Relaxed structures from a DFT study of the reaction O3* → O2* + O* on Ru(10-15) precovered with 8.9 O per nm²

They can include metastable forms and reference structures, such as a clean host or a free molecule. Learned potentials proposed many of the starting structures, and made any amorphous part.

A slab (O12Ru80), relaxed in rev-vdW-DF2 with the first 40 atoms held:
92
Lattice="12.5651 0 0 -1.1695 10.7792 0 0 0 22.5" pbc="T T F"
Ru 6.883 0.747 6
Ru 6.591 3.442 6
Ru 6.299 6.136 6
Ru 6.006 8.831 6
Ru 0.308 0.034 6.134
Ru 0.016 2.728 6.134
Ru -0.276 5.423 6.134
Ru -0.569 8.118 6.134
Ru 4.544 1.856 6.804
Ru 4.252 4.551 6.804
Ru 3.96 7.246 6.804
Ru 3.667 9.941 6.804
Ru 10.535 1.143 6.937
Ru 10.242 3.838 6.937
Ru 9.95 6.533 6.937
Ru 9.657 9.227 6.937
Ru 2.498 0.271 7.607
Ru 2.205 2.966 7.607
Ru 1.913 5.661 7.607
Ru 1.621 8.355 7.607
Ru 8.196 2.252 7.741
Ru 7.903 4.947 7.741
Ru 7.611 7.642 7.741
Ru 7.318 10.337 7.741
Ru 0.159 1.381 8.411
Ru -0.134 4.075 8.411
Ru -0.426 6.77 8.411
Ru -0.718 9.465 8.411
Ru 6.149 0.667 8.544
Ru 5.857 3.362 8.544
Ru 5.564 6.057 8.544
Ru 5.272 8.752 8.544
Ru 10.385 2.49 9.214
Ru 10.092 5.185 9.214
Ru 9.8 7.88 9.214
Ru 9.508 10.574 9.214
Ru 3.81 1.777 9.348
Ru 3.518 4.471 9.348
Ru 3.225 7.166 9.348
Ru 2.933 9.861 9.348
Ru 8.376 0.902 10.015
Ru 8.079 3.611 10.015
Ru 7.755 6.304 9.985
Ru 7.473 8.983 9.994
Ru 1.734 0.199 10.119
Ru 1.449 2.877 10.12
Ru 1.154 5.585 10.121
Ru 0.867 8.263 10.119
Ru 5.952 2.012 10.832
Ru 5.678 4.719 10.822
Ru 5.387 7.396 10.8
Ru 5.091 10.084 10.824
Ru 11.956 1.288 10.945
Ru 11.66 4.015 10.942
Ru 11.412 6.698 10.892
Ru 11.129 9.366 10.927
Ru 3.99 0.442 11.635
Ru 3.701 3.124 11.641
Ru 9.379 5.108 11.722
Ru 3.396 5.816 11.659
Ru 3.106 8.514 11.655
Ru 8.799 10.515 11.744
Ru 9.6 2.403 11.829
Ru 9.097 7.801 11.795
Ru 1.522 1.54 12.404
Ru 1.242 4.209 12.404
Ru 0.686 9.628 12.4
Ru 7.606 0.907 12.473
Ru 7.335 3.445 12.471
Ru 6.952 6.204 12.537
Ru 0.944 6.918 12.458
Ru 6.631 8.896 12.533
Ru 11.58 5.286 13.177
O 8.805 6.334 13.207
Ru 11.336 8.1 13.178
O 8.428 9.174 13.187
Ru 12.137 0.034 13.288
O 2.816 0.317 13.298
Ru 11.817 2.582 13.292
O 2.52 3 13.304
O 2.26 5.696 13.341
Ru 4.825 7.336 13.26
O 1.993 8.392 13.345
Ru 5.371 1.947 13.407
Ru 5.132 4.692 13.354
Ru 4.546 10.001 13.353
O 8.6 2.302 13.601
O 11.336 4.117 14.538
O 10.898 9.182 14.551
O 5.421 0.457 14.668
O 11.706 1.263 14.663
O 5.107 3.421 14.665
